WMo2ReS8 in P-6m2, No. 187 / GFN1-xTB (tight binding) (remark: doubtful: it relaxed to a cell whose proportions differ from the given one's by over 8%) / cell volume per atom 17 Å3/atom
ScInSe3 in P3m1 / r²SCAN+D3(BJ) / effective mass of electrons 0.71 m₀
CdPt7 in Fm-3m, No. 225, in the unit cell of GaPt7 / PBE (remark: doubtful) / electronic DOS in a window of about ±0.2 eV centered on the Fermi energy 1.051 states/eV per atom
VReS4 in P-3m1, No. 164, ε_biax = +0.5% in the (0001) plane / optB88-vdW / magnetic moment per atom 0.1 μB/atom